Simulation summary

Cd4S3Te (space group Cm) / SCAN / E_onset (α = 10 μm⁻¹): 2.806 eV / 589 nm reflectivity: 21.50 % / n at 589 nm: 2.705 / optical constant k at λ = 589 nm: 0.234 / n at 193 nm: 1.650 / optical constant k at λ = 193 nm: 1.786
Ti4CSb2 (space group No. 139), (001) surface plane, 14.0 Å film / PBEsol / density of states within about 0.2 eV of the Fermi energy: 0.984 states/eV per atom
CaGeP2O8 (space group No. 15), neutral vacancy on the calcium sublattice, 48-atom cell / HSE06 / theoretical maximum bandgap in the neighbourhood of the Fermi energy: 5.605 eV / theoretical E_gap (HOMO-LUMO): 0.436 eV / cell spin magnetic moment: 2 μ_B / maximum site-projected spin moment: 0.423 μ_B
SiO2 (space group No. 122), substitutional antimony on the silicon site, 1 in 16 / MS-B86bl / cell spin magnetic moment: 1 μ_B / maximum site-projected spin moment: 0.220 μ_B
CoAlGe (space group No. 129), (100) surface plane, 5.8 Å film / PET-OMat-S (machine-learned potential) / surface energy: 1.35 J/m^2
Sc4InC2S (space group No. 187), substitutional zinc on the indium site, 1 in 4 / LDA / density of states within about 0.4 eV of the Fermi energy: 0.413 states/eV per atom
Hf3NiGe2 (space group No. 62) / r²SCAN+rVV10 / atomic volume: 17.5 Å^3/atom
ZnTe (space group No. 186), (10-10) surface plane, 11.1 Å film / HSE06@PBE / ionisation energy: 5.62 eV; vs experiment: ZnTe (phase not stated): ionisation energy = 5.76 eV (photothreshold)
VB2 (space group No. 164), substitutional fluorine on the boron site, 1 in 36 / HISS+SOC / density of states within about 0.4 eV of the Fermi energy: 0.273 states/eV per atom
Ga3Al2P2As3 (space group No. 8), substitutional lead on the aluminum site (site 2 of 2), 1 in 6 / HSE06 / theoretical maximum bandgap in the neighbourhood of the Fermi energy: 1.366 eV / theoretical E_gap (HOMO-LUMO): 0.000 eV
InSnI3 (space group No. 148), (11-20) surface plane, 8.0 Å film / HSE06 / electron affinity (EA): 3.27 eV
8H-ZnS, substitutional iodine on the sulfur site (site 4 of 4), 3.12% I / r²SCAN+D3(BJ) (remark: doubtful: the moment doesn't fit the electron count, so bands are partly filled on this k-mesh) / cell spin magnetic moment: 0.778 μ_B / maximum site-projected spin moment: 0.051 μ_B
Pt, molybdenum substitutional, 1 in 27 / optB86b-vdW (remark: doubtful: it includes the strain energy of another functional's geometry) / substitutional energy: -1.63 eV
AgCu2I4 (space group No. 111), neutral vacancy on the iodine sublattice, 28-atom cell / PBEsol / density of states within about 0.4 eV of the Fermi energy: 0.635 states/eV per atom
In2TeS (space group No. 46) / HSE06 / mass density: 5.391 g/cc / mean distance to the closest neighbouring atom: 2.805 angstrom / unit-cell edge length a: 6.858 angstrom / lattice parameter b: 8.410 angstrom / lattice constant c: 8.317 angstrom / average nearest-neighbor distance around Te (CN = 2): 2.816 angstrom
In4Bi3 (space group R-3), neutral In vacancy (site 2 of 3), 28-atom cell / LDA / density of states within about 0.4 eV of the Fermi energy: 0.427 states/eV per atom